{"formula": "gaseous RuHCl2", "xc": "PBE0-D3(BJ)", "distance from the central Ru to the ligand H atom [Å]": 1.556, "distance from the central Ru to the ligand Cl atom [Å]": 2.210, "intrinsic atomic orbital (IAO) charge of the central Ru atom [e]": 0.82, "net atomic charge of the central ruthenium atom by Bader partitioning [e]": 1.00}
{"formula": "β-Si₃N₄", "sg": "No. 176", "case": "Sb at an interstitial site, in the lowest form on its migration path", "xc": "r²SCAN", "remark": "not checked against measurements", "lowest principal elastic dipole moment at charge +1 and E_F = E_v (positive sign: defect expands the lattice) [eV]": 1.8, "P_2 (principal elastic dipole components ordered P_1 ≤ P_2 ≤ P_3, positive = expansive), q = +1, E_F = E_VBM [eV]": 17.5, "maximum eigenvalue of the elastic dipole tensor P_ij for q = +1 and E_F = E_VBM (positive = expansive) [eV]": 17.5}
{"formula": "dried amorphous SiO₂ substrate with exposed, strained silicon sites and 1.4 × 10¹⁴ free OH groups per cm²", "case": "O atom (bonded to 2 H, and to Si of the surface; donating an H bond to O) of intact adsorbed H2O, coverage 0.69 per nm²", "xc": "HSE06 ΔSCF on r2SCAN+rVV10 geometries", "remark": "its lab check passed, but had no case like this; one small patch, and a learned potential made the glass; the surface is metastable, as it has a lower form; at best metastable, as a reacted form is lower", "O 1s XPS binding energy referred to the vacuum level of the surface before adsorption and calibrated to a single measured peak [eV]": 541.68, "XPS chemical shift of O 1s from the substrate component [eV]": 3.52}
{"formula": "gaseous GeCl3I⁺", "case": "doublet, cation of: trichloroiodogermane", "xc": "ωB97X-D3(BJ)", "charge on the Ge atom from Hirshfeld population analysis (HPA) [e]": 0.45, "partial charge per Cl atom (Hirshfeld) [e]": 0.01, "charge on the I atom from Hirshfeld population analysis (HPA) [e]": 0.53, "Hirshfeld spin population on the Ge atom": 0.01, "lowest integrated spin density on a single Cl atom (Hirshfeld partitioning)": 0.00, "highest Hirshfeld-partitioned spin population at a single Cl center": 0.06}
{"formula": "2×1-reconstructed clean Si(001)", "case": "reaction GeCl2(g) → GeCl2* (addition to dangling bonds; the Ge atom bridges the two sites) at neighbouring atoms of two dimers in one row (bare Ge and bare Ge), 2.36 nm² cell", "xc": "HSE06-D3(BJ)//r2SCAN+rVV10", "remark": "not checked against measurements; a state with two lone dangling bonds may have a lower, spin-polarized form", "E_rxn (product vs. separated reactants) [eV]": -1.71}
{"formula": "W in place of one Al atom 5.8 Å below the Al-terminated RuAl(100) surface", "xc": "rev-vdW-DF2", "height of W relative to the top atomic plane of the clean surface [Å]": -5.77, "shift of W from its lattice site [Å]": 0.02, "W–Ru NN distance [Å]": 2.60, "W–Al NN distance [Å]": 3.00, "atoms-in-molecules (AIM) charge of tungsten [e]": 0.81, "largest host-lattice atomic displacement u_max [Å]": 0.06}
{"formula": "individual Fe atom on a free-standing 1H-MoTe₂ monolayer in which O occupies one Te site of the upper Te plane", "xc": "HSE06+rVV10 on r2SCAN+rVV10 geometries", "remark": "the same calculation in r2SCAN+rVV10 missed its lab check", "E_ads at the most favorable site, referenced to the isolated atom, positive for binding [eV]": 2.03, "transition-state energy relative to the isolated atom, for passage through the sheet [eV]": -0.44, "relative energy of the deepest site (zero: adatom on pristine sheet) [eV]": -0.90, "transition-state energy for passing through the sheet, relative to an adatom on the pristine sheet [eV]": 0.69}
{"formula": "decomposition of chemisorbed or physisorbed CH₃CH(CH)CH₃ to surface-bound CH₃CH(C)CH₃ and H on Al/Ni-terminated NiAl(110)", "xc": "optB88-vdW//rev-vdW-DF2", "remark": "not checked against measurements", "ΔE of reaction with adsorbates at infinite separation [eV]": -0.29}
{"formula": "the reaction MoO2(NH2)Br* → MoO2(HBr)(NH)* on Mo/N-terminated β-Mo2N(001)", "xc": "harmonic transition-state theory on optB88-vdW//rev-vdW-DF2", "remark": "the same calculation in rev-vdW-DF2 missed its lab check on barriers; the program warned about an electronic state; only an estimate, as no saddle converged", "log10 of the forward rate coefficient in s⁻¹ at 200 °C": -13.4, "log10 of the forward rate coefficient in s⁻¹ at 300 °C": -8.4, "log10 of the forward rate coefficient in s⁻¹ at 400 °C": -4.9, "base-10 logarithm of the reverse reaction rate constant in s⁻¹ at 300 °C": 13.1}
{"formula": "Y–O bond cleavage in YF₂(H₂O)-OY(OH)₂(H₂O) (a cluster model of Y₂O₃) by HF in aqueous solution", "case": "3 further explicit waters, etchant at 1 mol/L, a path on which the metal first binds the new group", "xc": "PBE0-D3(BJ)/SMD//B3LYP-D4", "remark": "this method missed its lab check; in ωB97M-V/SMD it lies below a neighboring minimum, so is no barrier from that side; includes the metal's uptake of water; the metal may hold too few waters; forms with a further bridge, which can be much lower, were left out", "free energy of the second transition state (2 hydrogen transfers) with respect to the isolated reactants at 25 °C [kJ mol⁻¹]": -77.0}
{"formula": "a-InGaZnO₄ (low density, 5.24 g/cc)", "case": "O atom (neighbours Ga at 1.87 Å (which has 4 O), Ga at 1.90 Å (4 O), In at 2.23 Å (6 O)), defect-free, quenched sample 1, 1 eV broadening, energy scale calibrated to ZnO's measured peak", "xc": "r2SCAN with half a core hole", "remark": "such values missed their lab check; a learned potential made the glass", "O K-edge absorption onset at a cross section of 0.25 Mb [eV]": 532.52, "intensity-weighted mean energy of the O K-edge absorption (528–548 eV) [eV]": 538.60, "position of the 1st of 3 absorption peaks at the O K edge [eV]": 535.5, "absorption peak position E_peak at the O K edge (peak 2 of 3) [eV]": 540.7, "energy position of peak 3 of 3 in the O K-edge absorption spectrum [eV]": 545.0}
{"formula": "tetragonal polymorph of ZrO₂ (P42/nmc) with silicon replacing 12.5% of the host cations", "case": "stress-free, one quasi-random Zr28Si4O64 cell", "xc": "PBEsol", "remark": "not checked against measurements; the tetragonal cell is distorted, and is tetragonal only on average", "smallest pseudocubic lattice constant [Å]": 5.030, "length of the middle pseudocubic axis [Å]": 5.040, "longest edge of the pseudocubic cell [Å]": 5.228}
{"formula": "Zr(N(CH3)2) adsorbed on Si-terminated ZrSi2(021) (axes c < a < b)", "xc": "rev-vdW-DF2", "remark": "this method missed its lab check", "reaction energy to form it from solid zirconium and gaseous CH₄, NH₃ and H₂ [eV]": -0.01}
{"formula": "Zn/Hf co-substituted wurtzite Al₀.₇₅Sc₀.₂₅N with cation-site fractions of 8.33% Zn and 8.33% Hf", "case": "stress-free, one quasi-random Al28Sc12Hf4Zn4N48 cell", "xc": "r2SCAN+rVV10", "effective coordination number of Zn": 3.9, "mean Zn bond length [Å]": 2.050, "effective coordination number of N": 3.8, "mean N bond length [Å]": 1.954}
{"formula": "a free-standing (100) film of 4 cation layers cut from α-PbO2-type (Pbcn) TiO2", "case": "indexed on a 4.5 × 5.5 × 4.9 Å cell, bare", "xc": "r2SCAN+rVV10", "remark": "not checked against measurements", "mean surface M–(μ_2-O) bond distance [Å]": 1.82, "average Bader charge of surface O_2c [e]": -1.04, "mean surface M–(μ_3-O) bond distance [Å]": 1.96, "average Bader charge of surface O_3c [e]": -1.19}
{"formula": "a free-standing (010) film of 6 cation layers cut from monoclinic (P21/c) ZrO2", "case": "with 2 HCl taken up on each face per 27 Å² cell", "xc": "r2SCAN+rVV10", "remark": "not checked against measurements", "surface excess stress parallel to the cell edge of length 5.13 Å (positive values indicate tension) [N/m]": -3.03, "transverse surface stress (90° to the 5.13 Å cell axis, tensile > 0) [N/m]": -2.38, "abs. shear surface stress (along the 5.13 Å cell axis) [N/m]": 0.50}
{"formula": "aqueous Si(OH)₃-CH₂SiH₃ + F⁻ reaction (Si-C cleavage, SiC or SiCO cluster model)", "case": "2 further explicit waters, etchant at 1 mol/L, associative path", "xc": "ωB97M-V/C-PCM//B3LYP-D4", "remark": "this method missed its lab check", "largest free energy barrier at 25 °C measured from the reactants or any preceding minimum [kJ mol⁻¹]": 116.3, "log10 k (Eyring, per bond, k in s⁻¹, 25 °C, 1 M etchant)": -7.6}
{"formula": "gas-phase dissociation Se(OH)(OMe) → Se(OMe) + OH", "xc": "B2GP-PLYP-D3(BJ)//ωB97X-D3(BJ)", "remark": "not checked against measurements", "bond dissociation energy D_0 [eV]": 2.80}
{"formula": "the reaction MoOBr2* → MoBr2* + O* on Mo(110)", "xc": "harmonic transition-state theory on r2SCAN+rVV10//rev-vdW-DF2", "remark": "the same calculation in rev-vdW-DF2 missed its lab check on barriers; the saddle has no imaginary mode on a rigid slab; the barrier may be too low, as DFT didn't follow the whole path", "log10 of the forward rate coefficient in s⁻¹ at 200 °C": 12.2, "log10 of the forward rate coefficient in s⁻¹ at 300 °C": 12.2, "log10 of the forward rate coefficient in s⁻¹ at 400 °C": 12.2, "log10 k_b (s⁻¹ per site, unit coverages) at 300 °C": 7.3}
{"formula": "substitutional La on the Zr site with a paired O vacancy at the 180° domain boundary on the (010) plane in polar Pca2₁ ZrO₂", "case": "with the tetragonal pattern reversed and the polar layers in register, which is locally Pbca, charge +1, defect at (0, 0, 0) and (0.25, -0.25, 0.25) of the non-polar parent's cell, 3-fold O site, one defect per 54 Å² of wall", "xc": "r2SCAN+rVV10", "remark": "not checked against measurements; the defect's form is only metastable; uncorrected for its images' field, which can attract the wall", "E_bind (defect–wall, positive when attractive) [eV]": 0.072, "unsigned energy difference of the defect between the two domains [eV]": 0.001}
{"formula": "Ca₂Pt₂Cd", "sg": "No. 71", "case": "r2SCAN structure, axes a < b < c", "xc": "LAK", "ballistic conductance per unit area across the (111) plane [×10¹⁵ S/m²]": 0.552}
{"formula": "gas-phase dissociative ionization e⁻ + AlH3(NCMe) → AlH3⁺ + MeCN + 2 e⁻", "case": "NCMe: acetonitrile", "xc": "B2GP-PLYP-D3(BJ)//ωB97X-D3(BJ)", "remark": "not checked against measurements", "E_th (thermochemical, 0 K) [eV]": 11.20}
{"formula": "amorphous Ga2O3", "case": "H atom (neighbours Ga at 1.65 Å (which has 4 O), Ga at 1.70 Å (4 O); nearest O at 2.35 and 2.46 Å) at an O vacancy holding one H (charge 0; as H on metal; the missing O was bonded to 3 Ga; nearest metals Ga at 1.7 Å, Ga at 1.8 Å, Ga at 2.4 Å, Ga at 3.0 Å and Ga at 3.2 Å)", "xc": "LAK on r2SCAN geometries", "remark": "not checked against measurements; a learned potential made the glass; this form is never the stable one in HSE06", "isotropic hyperfine coupling a_iso(¹H) [MHz]": -0.3, "smallest-magnitude eigenvalue of the ¹H hyperfine matrix [MHz]": -1.0, "principal ¹H hyperfine coupling constant of intermediate magnitude [MHz]": -1.5, "strongest principal hyperfine coupling to the hydrogen-1 nucleus [MHz]": 1.5}
{"formula": "gaseous SnCpCl2", "case": "name: dichloro(cyclopentadienyl)tin", "xc": "ωB97M-V//ωB97X-D3(BJ)", "remark": "not checked against measurements", "adiabatic ionisation energy [eV]": 7.38}